Relaxed structures from a DFT study of interstitial Cl at the 1/2⟨111⟩ edge dislocation in Ta (Im-3m)

They can include metastable forms and reference structures, such as a clean host or a free molecule. Learned potentials proposed many of the starting structures, and made any amorphous part.

The defect in the dipole's cell (ClTa414), relaxed in PBEsol with the first 228 atoms held:
415
Lattice="32.7401 0 0 0.522 27.8847 -2.6796 0 0 8.0389" pbc="T T T"
Ta 17.391 17.65 -1.373
Ta 11.855 17.828 -1.352
Ta 14.636 17.769 -1.359
Ta 14.77 22.425 -1.352
Ta 9.01 22.459 -1.354
Ta 11.891 22.471 -1.352
Ta 6.016 26.922 -1.368
Ta 8.977 27.024 -1.365
Ta 6.289 17.736 -1.341
Ta 9.064 17.816 -1.35
Ta 11.919 27.045 -1.347
Ta 14.866 26.98 -1.337
Ta 6.184 5.792 -0.051
Ta 9.29 5.956 -0.074
Ta 5.526 10.532 -0.064
Ta 8.22 10.731 -0.057
Ta 6.456 1.334 -0.024
Ta 15.372 1.312 -0.002
Ta 9.433 1.44 -0.022
Ta 12.394 1.43 0
Ta 0.31 5.53 -0.017
Ta 21.514 5.519 -0.007
Ta 3.221 5.647 -0.031
Ta 18.609 5.633 0.006
Ta 15.654 5.775 0.022
Ta 24.496 10.09 -0.008
Ta 27.282 10.057 -0.012
Ta 30.071 10.093 -0.016
Ta 21.73 10.191 0.004
Ta 32.836 10.195 -0.029
Ta 2.827 10.346 -0.049
Ta 18.999 10.337 0.022
Ta 16.301 10.52 0.037
Ta 13.612 10.721 0.035
Ta 10.917 10.816 -0.008
Ta 19.126 15.146 -0.025
Ta 5.425 15.317 -0.012
Ta 16.416 15.313 -0.011
Ta 8.166 15.443 -0.017
Ta 13.68 15.44 -0.005
Ta 10.923 15.487 -0.01
Ta 8.097 20.133 -0.005
Ta 13.757 20.134 -0.019
Ta 16.574 20.053 -0.031
Ta 10.927 20.164 -0.012
Ta 16.786 24.638 0.001
Ta 8.014 24.724 -0.022
Ta 13.852 24.733 -0.004
Ta 10.933 24.766 -0.014
Ta 12.561 5.95 0.053
Ta 7.46 8.271 1.176
Ta 10.058 8.4 1.231
Ta 2.375 3.358 1.334
Ta 17.459 3.445 1.331
Ta 5.379 3.523 1.317
Ta 14.437 3.62 1.349
Ta 8.407 3.675 1.308
Ta 11.422 3.705 1.332
Ta 26.337 7.727 1.329
Ta 29.168 7.74 1.324
Ta 23.509 7.775 1.338
Ta 31.992 7.807 1.313
Ta 2.052 7.918 1.29
Ta 4.8 8.064 1.252
Ta 20.884 12.626 1.33
Ta 1.853 12.686 1.319
Ta 18.179 12.797 1.345
Ta 4.556 12.866 1.307
Ta 7.261 13.045 1.297
Ta 10 13.134 1.318
Ta 15.557 17.735 1.316
Ta 7.211 17.77 1.335
Ta 9.994 17.827 1.328
Ta 12.784 17.816 1.326
Ta 7.087 22.419 1.327
Ta 15.732 22.398 1.326
Ta 9.971 22.469 1.326
Ta 12.85 22.462 1.329
Ta 15.854 26.941 1.343
Ta 7.006 26.964 1.311
Ta 9.959 27.041 1.319
Ta 12.899 27.032 1.338
Ta 20.7 7.869 1.353
Ta 17.931 8 1.388
Ta 15.235 8.176 1.435
Ta 15.479 12.982 1.357
Ta 12.756 13.113 1.352
Ta 12.629 8.385 1.503
Ta 4.202 5.692 2.644
Ta 7.202 5.856 2.614
Ta 10.363 5.958 2.646
Ta 1.011 10.242 2.645
Ta 3.728 10.404 2.624
Ta 6.424 10.602 2.617
Ta 9.121 10.777 2.63
Ta 4.454 1.229 2.664
Ta 16.371 1.258 2.674
Ta 7.45 1.376 2.654
Ta 13.385 1.398 2.68
Ta 10.42 1.453 2.664
Ta 22.477 5.488 2.669
Ta 31.122 5.47 2.668
Ta 1.277 5.566 2.659
Ta 19.581 5.592 2.681
Ta 16.645 5.724 2.694
Ta 13.601 5.907 2.734
Ta 25.423 10.071 2.669
Ta 28.213 10.061 2.667
Ta 30.996 10.12 2.661
Ta 22.649 10.151 2.679
Ta 19.905 10.285 2.695
Ta 17.199 10.456 2.713
Ta 14.51 10.66 2.716
Ta 11.815 10.803 2.696
Ta 17.322 15.259 2.665
Ta 6.336 15.366 2.664
Ta 14.595 15.405 2.675
Ta 9.084 15.467 2.664
Ta 11.843 15.481 2.672
Ta 9.04 20.15 2.671
Ta 14.699 20.112 2.657
Ta 11.871 20.161 2.666
Ta 8.988 24.746 2.66
Ta 14.828 24.707 2.678
Ta 11.906 24.763 2.67
Ta 8.321 8.349 3.827
Ta 5.696 8.124 3.917
Ta 3.371 3.411 4.008
Ta 18.457 3.39 4.005
Ta 6.389 3.582 3.99
Ta 15.448 3.561 4.022
Ta 9.412 3.696 3.997
Ta 12.428 3.689 4.02
Ta 27.281 7.724 4.008
Ta 0.189 7.84 3.988
Ta 21.633 7.833 4.026
Ta 24.45 7.754 4.015
Ta 30.111 7.757 4.001
Ta 2.975 7.963 3.957
Ta 10.906 8.393 4.021
Ta 21.789 12.573 4.006
Ta 2.755 12.745 3.994
Ta 19.079 12.739 4.021
Ta 5.456 12.93 3.983
Ta 16.379 12.921 4.033
Ta 8.17 13.087 3.979
Ta 10.92 13.139 4.009
Ta 13.668 13.081 4.038
Ta 16.476 17.695 3.991
Ta 8.136 17.797 4.011
Ta 10.925 17.831 4.008
Ta 13.711 17.797 4.004
Ta 8.049 22.442 4.005
Ta 13.809 22.446 4.009
Ta 10.931 22.473 4.006
Ta 16.845 26.896 4.022
Ta 7.993 26.998 3.992
Ta 10.939 27.048 4.005
Ta 13.882 27.01 4.021
Ta 18.849 7.953 4.055
Ta 16.126 8.109 4.093
Ta 13.497 8.335 4.184
Ta 17.372 1.202 5.349
Ta 5.456 1.284 5.339
Ta 8.444 1.413 5.335
Ta 23.439 5.462 5.347
Ta 32.085 5.498 5.346
Ta 2.246 5.605 5.333
Ta 5.189 5.74 5.317
Ta 8.249 5.922 5.276
Ta 26.352 10.06 5.348
Ta 29.143 10.073 5.346
Ta 31.918 10.155 5.336
Ta 1.921 10.292 5.318
Ta 4.627 10.466 5.299
Ta 7.32 10.672 5.3
Ta 10.018 10.806 5.327
Ta 18.225 15.203 5.339
Ta 7.25 15.409 5.342
Ta 10.004 15.482 5.346
Ta 12.814 20.15 5.343
Ta 15.638 20.085 5.333
Ta 9.983 20.16 5.349
Ta 7.038 24.697 5.336
Ta 9.961 24.76 5.342
Ta 11.407 1.449 5.353
Ta 14.378 1.357 5.36
Ta 20.549 5.554 5.356
Ta 17.63 5.677 5.368
Ta 14.644 5.837 5.394
Ta 11.507 5.959 5.377
Ta 23.571 10.117 5.355
Ta 20.815 10.236 5.369
Ta 18.097 10.394 5.388
Ta 15.404 10.589 5.397
Ta 12.712 10.77 5.39
Ta 4.518 15.263 5.351
Ta 15.508 15.362 5.352
Ta 12.762 15.465 5.354
Ta 7.156 20.11 5.358
Ta 15.805 24.675 5.359
Ta 12.879 24.753 5.352
Ta 9.189 8.391 6.52
Ta 3.892 8.011 6.624
Ta 6.586 8.191 6.572
Ta 19.451 3.338 6.679
Ta 4.373 3.466 6.682
Ta 16.456 3.501 6.696
Ta 7.401 3.637 6.664
Ta 10.419 3.708 6.684
Ta 13.432 3.663 6.708
Ta 25.393 7.737 6.691
Ta 28.225 7.728 6.686
Ta 22.569 7.802 6.701
Ta 31.052 7.78 6.677
Ta 1.123 7.877 6.66
Ta 19.771 7.909 6.722
Ta 0.948 12.629 6.683
Ta 19.98 12.682 6.695
Ta 3.656 12.804 6.67
Ta 17.279 12.858 6.708
Ta 6.357 12.991 6.659
Ta 14.575 13.037 6.719
Ta 9.083 13.117 6.666
Ta 11.839 13.132 6.7
Ta 17.023 8.051 6.76
Ta 14.357 8.252 6.83
Ta 11.758 8.401 6.805
Ta 25.49 17.087 -1.401
Ta 22.786 17.28 -1.404
Ta 20.1 17.479 -1.391
Ta 25.907 21.761 -1.44
Ta 23.253 22.046 -1.385
Ta 20.49 22.211 -1.371
Ta 17.637 22.331 -1.362
Ta 23.82 26.531 -1.357
Ta 3.042 26.786 -1.358
Ta 28.19 17.067 -1.339
Ta 30.893 17.208 -1.322
Ta 0.847 17.411 -1.307
Ta 3.55 17.59 -1.327
Ta 30.381 21.951 -1.319
Ta 0.432 22.147 -1.328
Ta 3.266 22.284 -1.339
Ta 6.135 22.389 -1.348
Ta 26.814 26.417 -1.348
Ta 29.807 26.517 -1.349
Ta 32.795 26.636 -1.342
Ta 20.821 26.703 -1.348
Ta 17.831 26.855 -1.34
Cl 28.1 22.429 -1.03
Ta 24.661 19.473 -0.16
Ta 22.038 19.75 -0.068
Ta 27.267 0.836 0.004
Ta 24.329 0.876 -0.021
Ta 30.224 0.905 0.009
Ta 0.463 1.032 0.002
Ta 21.368 0.994 -0.025
Ta 3.461 1.184 -0.012
Ta 18.37 1.154 -0.014
Ta 24.399 5.441 -0.011
Ta 27.276 5.416 -0.01
Ta 30.157 5.45 -0.01
Ta 27.288 14.734 -0.019
Ta 24.538 14.786 -0.043
Ta 30.036 14.795 0.009
Ta 21.825 14.956 -0.034
Ta 32.748 14.957 0.007
Ta 2.71 15.143 -0.001
Ta 27.276 19.473 -0.046
Ta 2.504 19.914 0.034
Ta 19.336 19.917 -0.048
Ta 5.288 20.044 0.006
Ta 25.695 24.233 0.008
Ta 31.918 24.338 0.016
Ta 22.685 24.371 0.001
Ta 2.134 24.498 -0.004
Ta 19.72 24.518 -0.003
Ta 5.09 24.627 -0.02
Ta 29.884 19.534 0.134
Ta 32.519 19.767 0.051
Ta 28.988 24.348 0.101
Ta 26.302 3.125 1.329
Ta 29.217 3.148 1.339
Ta 23.387 3.178 1.32
Ta 32.151 3.234 1.341
Ta 20.443 3.295 1.317
Ta 26.365 12.399 1.322
Ta 29.125 12.417 1.33
Ta 23.61 12.475 1.32
Ta 31.872 12.523 1.328
Ta 26.4 17.066 1.285
Ta 29.089 17.107 1.345
Ta 23.69 17.207 1.285
Ta 20.998 17.418 1.289
Ta 4.457 17.643 1.346
Ta 18.296 17.594 1.305
Ta 24.523 21.966 1.25
Ta 21.495 22.164 1.316
Ta 4.214 22.319 1.342
Ta 18.595 22.291 1.318
Ta 24.81 26.49 1.328
Ta 21.82 26.646 1.333
Ta 1.043 26.678 1.338
Ta 4.036 26.829 1.321
Ta 18.827 26.803 1.339
Ta 31.781 17.284 1.365
Ta 1.738 17.479 1.367
Ta 27.801 21.945 1.429
Ta 31.112 22.044 1.404
Ta 1.324 22.196 1.363
Ta 27.795 26.478 1.355
Ta 30.779 26.529 1.355
Ta 25.58 19.461 2.481
Ta 25.453 14.76 2.64
Ta 22.73 14.899 2.642
Ta 22.97 19.707 2.587
Ta 20.262 19.874 2.619
Ta 17.495 20.01 2.646
Ta 25.315 0.849 2.66
Ta 22.36 0.95 2.652
Ta 28.256 0.863 2.68
Ta 31.216 0.948 2.687
Ta 1.46 1.079 2.679
Ta 19.369 1.104 2.662
Ta 25.358 5.427 2.669
Ta 28.237 5.422 2.67
Ta 28.206 14.744 2.669
Ta 30.942 14.843 2.691
Ta 0.909 15.02 2.683
Ta 20.025 15.082 2.651
Ta 3.615 15.201 2.674
Ta 28.156 19.488 2.745
Ta 0.682 19.816 2.724
Ta 3.432 19.958 2.7
Ta 6.226 20.077 2.681
Ta 26.786 24.184 2.666
Ta 29.852 24.216 2.727
Ta 23.729 24.27 2.654
Ta 32.893 24.383 2.687
Ta 3.133 24.54 2.668
Ta 20.709 24.457 2.668
Ta 17.749 24.602 2.678
Ta 6.073 24.666 2.657
Ta 30.757 19.617 2.784
Ta 25.561 21.904 3.842
Ta 22.475 22.118 3.942
Ta 27.272 3.126 4.009
Ta 24.359 3.154 4.002
Ta 30.193 3.172 4.02
Ta 0.394 3.272 4.02
Ta 21.427 3.251 3.997
Ta 24.525 12.44 3.998
Ta 27.284 12.393 4.004
Ta 30.043 12.443 4.009
Ta 32.782 12.572 4.005
Ta 27.289 17.046 3.996
Ta 24.585 17.148 3.962
Ta 29.987 17.152 4.032
Ta 32.685 17.349 4.048
Ta 21.906 17.361 3.96
Ta 2.646 17.536 4.037
Ta 19.208 17.544 3.977
Ta 5.375 17.69 4.021
Ta 29.017 21.924 4.029
Ta 32.107 22.096 4.04
Ta 2.295 22.241 4.019
Ta 19.565 22.253 3.98
Ta 5.179 22.356 4.012
Ta 16.683 22.365 4
Ta 25.829 26.442 4.012
Ta 28.793 26.471 4.019
Ta 22.841 26.579 4.005
Ta 31.788 26.579 4.027
Ta 2.051 26.733 4.008
Ta 19.831 26.748 4.014
Ta 5.035 26.882 3.996
Ta 26.464 19.414 5.203
Ta 23.862 19.649 5.239
Ta 23.346 0.911 5.337
Ta 20.369 1.051 5.341
Ta 26.317 5.418 5.348
Ta 26.368 14.735 5.329
Ta 23.632 14.836 5.316
Ta 20.928 15.026 5.327
Ta 21.174 19.822 5.283
Ta 18.429 19.971 5.314
Ta 24.724 24.213 5.325
Ta 27.766 24.2 5.337
Ta 21.708 24.412 5.336
Ta 1.161 24.451 5.347
Ta 4.114 24.592 5.339
Ta 26.289 0.84 5.356
Ta 29.233 0.877 5.367
Ta 32.2 0.98 5.363
Ta 2.458 1.131 5.352
Ta 29.197 5.433 5.35
Ta 29.124 14.761 5.358
Ta 31.851 14.893 5.367
Ta 1.811 15.081 5.36
Ta 31.653 19.676 5.424
Ta 1.603 19.863 5.394
Ta 4.362 20.002 5.369
Ta 30.903 24.297 5.353
Ta 18.736 24.559 5.353
Ta 29.046 19.448 5.484
Ta 25.331 3.133 6.685
Ta 28.244 3.132 6.695
Ta 22.408 3.212 6.677
Ta 31.17 3.198 6.698
Ta 1.384 3.317 6.696
Ta 25.444 12.413 6.679
Ta 28.206 12.399 6.686
Ta 22.697 12.518 6.682
Ta 30.959 12.478 6.689

The defect in the dipole's cell (ClTa414), relaxed in PBEsol with the first 230 atoms held:
415
Lattice="32.7401 0 0 0.522 27.8847 -2.6796 0 0 8.0389" pbc="T T T"
Ta 11.855 17.828 -1.352
Ta 14.636 17.769 -1.359
Ta 6.124 22.392 -1.351
Ta 14.77 22.425 -1.352
Ta 9.01 22.459 -1.354
Ta 11.891 22.471 -1.352
Ta 6.016 26.922 -1.368
Ta 8.977 27.024 -1.365
Ta 6.289 17.736 -1.341
Ta 9.064 17.816 -1.35
Ta 11.919 27.045 -1.347
Ta 14.866 26.98 -1.337
Ta 6.184 5.792 -0.051
Ta 9.29 5.956 -0.074
Ta 5.526 10.532 -0.064
Ta 8.22 10.731 -0.057
Ta 3.452 1.175 -0.011
Ta 6.456 1.334 -0.024
Ta 15.372 1.312 -0.002
Ta 9.433 1.44 -0.022
Ta 12.394 1.43 0
Ta 30.16 5.448 -0.01
Ta 0.31 5.53 -0.017
Ta 21.514 5.519 -0.007
Ta 3.221 5.647 -0.031
Ta 18.609 5.633 0.006
Ta 15.654 5.775 0.022
Ta 24.496 10.09 -0.008
Ta 27.282 10.057 -0.012
Ta 30.071 10.093 -0.016
Ta 21.73 10.191 0.004
Ta 32.836 10.195 -0.029
Ta 2.827 10.346 -0.049
Ta 18.999 10.337 0.022
Ta 16.301 10.52 0.037
Ta 13.612 10.721 0.035
Ta 10.917 10.816 -0.008
Ta 5.425 15.317 -0.012
Ta 16.416 15.313 -0.011
Ta 8.166 15.443 -0.017
Ta 13.68 15.44 -0.005
Ta 10.923 15.487 -0.01
Ta 8.097 20.133 -0.005
Ta 13.757 20.134 -0.019
Ta 10.927 20.164 -0.012
Ta 8.014 24.724 -0.022
Ta 13.852 24.733 -0.004
Ta 10.933 24.766 -0.014
Ta 12.561 5.95 0.053
Ta 7.46 8.271 1.176
Ta 10.058 8.4 1.231
Ta 2.375 3.358 1.334
Ta 17.459 3.445 1.331
Ta 5.379 3.523 1.317
Ta 14.437 3.62 1.349
Ta 8.407 3.675 1.308
Ta 11.422 3.705 1.332
Ta 26.337 7.727 1.329
Ta 29.168 7.74 1.324
Ta 23.509 7.775 1.338
Ta 31.992 7.807 1.313
Ta 2.052 7.918 1.29
Ta 4.8 8.064 1.252
Ta 20.884 12.626 1.33
Ta 1.853 12.686 1.319
Ta 18.179 12.797 1.345
Ta 4.556 12.866 1.307
Ta 7.261 13.045 1.297
Ta 10 13.134 1.318
Ta 15.557 17.735 1.316
Ta 7.211 17.77 1.335
Ta 9.994 17.827 1.328
Ta 12.784 17.816 1.326
Ta 7.087 22.419 1.327
Ta 15.732 22.398 1.326
Ta 9.971 22.469 1.326
Ta 12.85 22.462 1.329
Ta 15.854 26.941 1.343
Ta 7.006 26.964 1.311
Ta 9.959 27.041 1.319
Ta 12.899 27.032 1.338
Ta 20.7 7.869 1.353
Ta 17.931 8 1.388
Ta 15.235 8.176 1.435
Ta 15.479 12.982 1.357
Ta 12.756 13.113 1.352
Ta 12.629 8.385 1.503
Ta 4.202 5.692 2.644
Ta 7.202 5.856 2.614
Ta 10.363 5.958 2.646
Ta 1.011 10.242 2.645
Ta 3.728 10.404 2.624
Ta 6.424 10.602 2.617
Ta 9.121 10.777 2.63
Ta 4.454 1.229 2.664
Ta 16.371 1.258 2.674
Ta 7.45 1.376 2.654
Ta 13.385 1.398 2.68
Ta 10.42 1.453 2.664
Ta 22.477 5.488 2.669
Ta 31.122 5.47 2.668
Ta 1.277 5.566 2.659
Ta 19.581 5.592 2.681
Ta 16.645 5.724 2.694
Ta 13.601 5.907 2.734
Ta 25.423 10.071 2.669
Ta 28.213 10.061 2.667
Ta 30.996 10.12 2.661
Ta 22.649 10.151 2.679
Ta 19.905 10.285 2.695
Ta 17.199 10.456 2.713
Ta 14.51 10.66 2.716
Ta 11.815 10.803 2.696
Ta 3.613 15.205 2.676
Ta 17.322 15.259 2.665
Ta 6.336 15.366 2.664
Ta 14.595 15.405 2.675
Ta 9.084 15.467 2.664
Ta 11.843 15.481 2.672
Ta 6.216 20.083 2.682
Ta 9.04 20.15 2.671
Ta 14.699 20.112 2.657
Ta 11.871 20.161 2.666
Ta 6.058 24.664 2.655
Ta 8.988 24.746 2.66
Ta 14.828 24.707 2.678
Ta 11.906 24.763 2.67
Ta 8.321 8.349 3.827
Ta 5.696 8.124 3.917
Ta 3.371 3.411 4.008
Ta 18.457 3.39 4.005
Ta 6.389 3.582 3.99
Ta 15.448 3.561 4.022
Ta 9.412 3.696 3.997
Ta 12.428 3.689 4.02
Ta 27.281 7.724 4.008
Ta 0.189 7.84 3.988
Ta 21.633 7.833 4.026
Ta 24.45 7.754 4.015
Ta 30.111 7.757 4.001
Ta 2.975 7.963 3.957
Ta 10.906 8.393 4.021
Ta 2.755 12.745 3.994
Ta 19.079 12.739 4.021
Ta 5.456 12.93 3.983
Ta 16.379 12.921 4.033
Ta 8.17 13.087 3.979
Ta 10.92 13.139 4.009
Ta 13.668 13.081 4.038
Ta 5.37 17.695 4.024
Ta 16.476 17.695 3.991
Ta 8.136 17.797 4.011
Ta 10.925 17.831 4.008
Ta 13.711 17.797 4.004
Ta 8.049 22.442 4.005
Ta 13.809 22.446 4.009
Ta 10.931 22.473 4.006
Ta 5.021 26.875 3.994
Ta 7.993 26.998 3.992
Ta 10.939 27.048 4.005
Ta 13.882 27.01 4.021
Ta 18.849 7.953 4.055
Ta 16.126 8.109 4.093
Ta 13.497 8.335 4.184
Ta 17.372 1.202 5.349
Ta 5.456 1.284 5.339
Ta 8.444 1.413 5.335
Ta 23.439 5.462 5.347
Ta 32.085 5.498 5.346
Ta 2.246 5.605 5.333
Ta 5.189 5.74 5.317
Ta 8.249 5.922 5.276
Ta 26.352 10.06 5.348
Ta 29.143 10.073 5.346
Ta 31.918 10.155 5.336
Ta 1.921 10.292 5.318
Ta 4.627 10.466 5.299
Ta 7.32 10.672 5.3
Ta 10.018 10.806 5.327
Ta 18.225 15.203 5.339
Ta 7.25 15.409 5.342
Ta 10.004 15.482 5.346
Ta 12.814 20.15 5.343
Ta 15.638 20.085 5.333
Ta 9.983 20.16 5.349
Ta 7.038 24.697 5.336
Ta 9.961 24.76 5.342
Ta 11.407 1.449 5.353
Ta 14.378 1.357 5.36
Ta 20.549 5.554 5.356
Ta 17.63 5.677 5.368
Ta 14.644 5.837 5.394
Ta 11.507 5.959 5.377
Ta 23.571 10.117 5.355
Ta 20.815 10.236 5.369
Ta 18.097 10.394 5.388
Ta 15.404 10.589 5.397
Ta 12.712 10.77 5.39
Ta 4.518 15.263 5.351
Ta 15.508 15.362 5.352
Ta 12.762 15.465 5.354
Ta 7.156 20.11 5.358
Ta 15.805 24.675 5.359
Ta 12.879 24.753 5.352
Ta 9.189 8.391 6.52
Ta 3.892 8.011 6.624
Ta 6.586 8.191 6.572
Ta 1.382 3.31 6.697
Ta 4.373 3.466 6.682
Ta 16.456 3.501 6.696
Ta 7.401 3.637 6.664
Ta 10.419 3.708 6.684
Ta 13.432 3.663 6.708
Ta 25.393 7.737 6.691
Ta 28.225 7.728 6.686
Ta 22.569 7.802 6.701
Ta 31.052 7.78 6.677
Ta 1.123 7.877 6.66
Ta 19.771 7.909 6.722
Ta 0.948 12.629 6.683
Ta 19.98 12.682 6.695
Ta 3.656 12.804 6.67
Ta 17.279 12.858 6.708
Ta 6.357 12.991 6.659
Ta 14.575 13.037 6.719
Ta 9.083 13.117 6.666
Ta 11.839 13.132 6.7
Ta 17.023 8.051 6.76
Ta 14.357 8.252 6.83
Ta 11.758 8.401 6.805
Ta 25.503 17.106 -1.403
Ta 28.193 17.081 -1.354
Ta 22.794 17.273 -1.397
Ta 20.097 17.475 -1.387
Ta 17.384 17.643 -1.369
Ta 23.468 22.035 -1.403
Ta 20.516 22.21 -1.356
Ta 17.631 22.33 -1.357
Ta 3.036 26.777 -1.356
Ta 30.888 17.214 -1.327
Ta 0.838 17.417 -1.314
Ta 3.546 17.593 -1.329
Ta 26.561 21.962 -1.271
Ta 30.086 21.964 -1.254
Ta 33.09 22.149 -1.314
Ta 3.25 22.279 -1.335
Ta 23.816 26.535 -1.341
Ta 26.808 26.487 -1.322
Ta 29.785 26.486 -1.322
Ta 32.779 26.622 -1.339
Ta 20.817 26.703 -1.339
Ta 17.829 26.857 -1.337
Ta 24.695 19.516 -0.179
Ta 27.296 19.512 -0.056
Ta 22.062 19.762 -0.078
Ta 19.336 19.917 -0.051
Ta 24.335 0.872 -0.018
Ta 27.28 0.853 -0.001
Ta 30.23 0.91 0.008
Ta 0.46 1.027 0.004
Ta 21.368 0.997 -0.022
Ta 18.37 1.158 -0.012
Ta 24.399 5.442 -0.011
Ta 27.277 5.417 -0.008
Ta 27.289 14.743 -0.021
Ta 24.544 14.796 -0.044
Ta 30.032 14.799 0.007
Ta 21.83 14.955 -0.035
Ta 32.747 14.957 0.003
Ta 2.712 15.141 -0.002
Ta 19.125 15.139 -0.024
Ta 32.522 19.759 0.042
Ta 2.507 19.912 0.026
Ta 5.289 20.044 0.004
Ta 16.56 20.046 -0.028
Ta 25.775 24.214 0.004
Ta 28.841 24.185 0.04
Ta 22.712 24.334 -0.009
Ta 31.888 24.32 0.006
Ta 2.143 24.49 -0.011
Ta 19.714 24.513 -0.005
Ta 5.093 24.628 -0.023
Ta 16.769 24.645 0
Ta 29.888 19.528 0.126
Ta 24.531 21.959 1.182
Ta 26.303 3.127 1.329
Ta 29.219 3.148 1.341
Ta 23.385 3.181 1.323
Ta 32.151 3.232 1.342
Ta 20.443 3.294 1.319
Ta 26.364 12.402 1.322
Ta 29.123 12.419 1.327
Ta 23.611 12.476 1.319
Ta 31.871 12.521 1.327
Ta 26.39 17.079 1.295
Ta 29.081 17.107 1.343
Ta 23.692 17.205 1.28
Ta 21.006 17.418 1.284
Ta 4.459 17.644 1.346
Ta 18.298 17.593 1.304
Ta 27.946 21.921 1.302
Ta 1.325 22.197 1.337
Ta 21.49 22.16 1.274
Ta 4.217 22.32 1.334
Ta 18.599 22.293 1.308
Ta 27.804 26.447 1.348
Ta 24.839 26.475 1.345
Ta 30.795 26.533 1.35
Ta 21.838 26.633 1.336
Ta 1.052 26.68 1.331
Ta 4.038 26.832 1.319
Ta 18.831 26.8 1.34
Ta 31.784 17.28 1.36
Ta 1.742 17.476 1.359
Ta 31.108 22.033 1.363
Ta 25.582 19.468 2.488
Ta 25.453 14.761 2.641
Ta 22.731 14.889 2.639
Ta 22.959 19.699 2.585
Ta 20.252 19.867 2.611
Ta 17.496 20.011 2.644
Ta 25.312 0.853 2.678
Ta 28.253 0.854 2.688
Ta 31.21 0.936 2.685
Ta 22.359 0.951 2.662
Ta 1.457 1.077 2.676
Ta 19.37 1.105 2.668
Ta 25.359 5.427 2.669
Ta 28.237 5.422 2.671
Ta 28.206 14.748 2.667
Ta 30.944 14.839 2.686
Ta 0.91 15.019 2.68
Ta 20.028 15.082 2.65
Ta 28.171 19.458 2.73
Ta 0.696 19.809 2.713
Ta 3.432 19.958 2.696
Ta 26.753 24.178 2.681
Ta 23.72 24.261 2.66
Ta 29.904 24.256 2.665
Ta 32.908 24.401 2.664
Ta 3.127 24.546 2.66
Ta 20.711 24.464 2.664
Ta 17.751 24.604 2.678
Ta 30.775 19.595 2.766
Ta 24.945 21.824 3.917
Ta 27.274 3.125 4.015
Ta 21.427 3.249 3.998
Ta 24.36 3.151 4.006
Ta 30.194 3.168 4.019
Ta 0.396 3.272 4.019
Ta 24.527 12.441 3.999
Ta 27.285 12.396 4.004
Ta 30.042 12.443 4.008
Ta 21.789 12.567 4.006
Ta 32.781 12.572 4.005
Ta 24.588 17.144 3.957
Ta 27.289 17.067 3.994
Ta 29.991 17.154 4.03
Ta 21.888 17.338 3.957
Ta 32.687 17.348 4.048
Ta 2.643 17.535 4.037
Ta 19.196 17.532 3.975
Ta 29.441 21.897 4.011
Ta 22.287 22.096 3.98
Ta 32.216 22.097 4.026
Ta 2.303 22.242 4.02
Ta 19.526 22.253 3.994
Ta 5.172 22.357 4.012
Ta 16.675 22.366 4.002
Ta 25.832 26.433 4.016
Ta 28.817 26.481 4.016
Ta 22.826 26.578 4.012
Ta 31.797 26.583 4.022
Ta 2.043 26.734 4.005
Ta 19.822 26.755 4.018
Ta 16.837 26.903 4.024
Cl 27.168 22.366 4.36
Ta 26.412 19.458 5.213
Ta 23.789 19.561 5.238
Ta 23.346 0.907 5.342
Ta 20.372 1.044 5.342
Ta 26.317 5.418 5.349
Ta 29.197 5.433 5.35
Ta 26.371 14.747 5.33
Ta 23.633 14.832 5.316
Ta 20.926 15.015 5.328
Ta 21.135 19.802 5.298
Ta 18.411 19.96 5.322
Ta 4.107 24.584 5.341
Ta 26.292 0.835 5.365
Ta 29.241 0.874 5.37
Ta 32.208 0.983 5.366
Ta 2.459 1.131 5.353
Ta 29.124 14.765 5.358
Ta 31.846 14.895 5.366
Ta 1.808 15.084 5.359
Ta 31.621 19.708 5.414
Ta 1.584 19.866 5.397
Ta 4.354 20.006 5.371
Ta 24.679 24.275 5.378
Ta 30.906 24.274 5.379
Ta 1.14 24.445 5.357
Ta 21.681 24.427 5.368
Ta 18.73 24.567 5.362
Ta 29.014 19.485 5.48
Ta 27.967 24.32 5.469
Ta 25.332 3.134 6.687
Ta 28.246 3.133 6.698
Ta 22.411 3.21 6.68
Ta 31.172 3.2 6.701
Ta 19.454 3.342 6.681
Ta 25.446 12.418 6.68
Ta 28.206 12.403 6.685
Ta 22.699 12.517 6.682
Ta 30.958 12.48 6.688
